DFT results

Task: estimate the r2SCAN ΔSCF result for Al on Ge's site next to Bi on Ge's site in diamond-cubic Ge (Fd-3m) (at the measured lattice, charge 0, atom: Ge with 1 Al at 2.42 Å and 3 Ge at 2.44 Å, 2.4 Å from the defect) (remark: such values missed their lab check; one k-point can split like atoms by about 0.3 eV).
Answer: Ge 2p core-electron binding energy shift (ΔCEBE) relative to the pristine lattice -0.37 eV, initial-state Ge 2p binding-energy shift with respect to the pristine crystal -0.35 eV and final-state term of the Ge 2p CLS (referenced to the defect-free bulk) -0.02 eV

Q: What does r2SCAN ΔSCF on HSE06 geometries give for a Ge atom (bonded to 1 Si at 2.40 Å and 2 Ge at 2.44 to 2.58 Å; 2.1 Å from the defect's centre; 6.4 Å into the Si0.5Ge0.5 from the interface) at a Si vacancy (charge 0; 4.9 Å into the Si0.5Ge0.5 from the interface) in a stack of fully strained Si₀.₅Ge₀.₅ on Si(001) (remark: atoms' shifts narrowly missed their lab check; one small model of the interface)?
A: The Ge 2p core-level shift relative to the mean binding energy inside defect-free Si₀.₅Ge₀.₅ is -0.19 eV.

Task: estimate the HSE06 ΔSCF result for a Ge atom (bonded to 1 O at 1.78 Å and 3 Ge at 2.47 to 2.54 Å; 1.5 Å from the defect's centre; 1.2 Å into the Ge from the interface) at an O vacancy (charge 0; 0.1 Å into the amorphous GeO2 from the interface) in a stack of GeO₂/Ge(001) (remark: atoms' shifts narrowly missed their lab check; one small model of the interface).
Answer: germanium 2p core-electron binding energy relative to its average inside the Ge with the defect absent 0.64 eV

Q: What does r2SCAN ΔSCF on HSE06 geometries give for a Ge atom (bonded to 3 Si at 2.42 to 2.71 Å and 1 Ge at 2.44 Å; 3.5 Å from the defect's centre; 6.5 Å into the Si0.75Ge0.25 from the other interface) at a Si vacancy (charge -2; 8.9 Å into the Si0.75Ge0.25 from the interface) in a stack of SiO2 on Si0.75Ge0.25(001) strained to Si (remark: atoms' shifts narrowly missed their lab check; one small model of the interface; the alloy is an ordered stand-in)?
A: The Ge 2p chemical shift relative to the same atom in the absence of the defect is -0.98 eV.

Task: estimate the HSE06 ΔSCF result for a Ge atom (bonded to 1 Si at 2.40 Å and 2 Ge at 2.52 to 2.54 Å; 0.0 Å from the defect's centre; 0.3 Å into the Si0.25Ge0.75 from the interface) at a Ge dangling bond (backed by two Ge and one Si) (charge -1; 0.3 Å into the Si0.25Ge0.75 from the interface) in a stack of SiO2 on relaxed Si0.25Ge0.75(001) (remark: atoms' shifts narrowly missed their lab check; one small model of the interface; the alloy is an ordered stand-in).
Answer: Ge 2p core-level shift relative to the mean binding energy inside defect-free Si₀.₂₅Ge₀.₇₅ -1.19 eV

Q: What does PBEsol ΔSCF on r2SCAN geometries give for Ge on Y's site next to Ge on Y's site in cubic Y2O3 (Ia-3) (charge +2, on the Y site with 6 O at 2.25 to 2.33 Å, atom: Ge with 4 O at 1.79 to 1.82 Å, part of the defect) (remark: such values missed their lab check)?
A: The Ge 2p XPS chemical shift vs. Ge on the Y site (q = +1) is 0.09 eV.

Q: What does PBEsol ΔSCF on r2SCAN geometries give for F on O's site next to a vacancy of O in α-quartz GeO2 (P3121) (charge -1, atom: Ge with 3 O at 1.78 to 1.79 Å and 1 Ge at 2.48 Å, 1.5 Å from the defect) (remark: such values missed their lab check)?
A: The Ge 2p core-electron binding energy shift (ΔCEBE) relative to the pristine lattice is -1.12 eV.

Q: What does PBEsol ΔSCF on HSE06 geometries give for a Ge atom (bonded to 4 Si at 2.39 to 2.42 Å; 3.8 Å from the defect's centre; 6.2 Å into the Si0.75Ge0.25 from the other interface) at a Ge vacancy (charge -1; spin moment 1 μB; 7.6 Å into the Si0.75Ge0.25 from the interface) in a stack of fully strained Si₀.₇₅Ge₀.₂₅ on Si(001) (remark: atoms' shifts narrowly missed their lab check; one small model of the interface; the mean of any spin-split line)?
A: The Ge 2p core-level shift relative to the mean binding energy inside defect-free Si₀.₇₅Ge₀.₂₅ is -0.29 eV.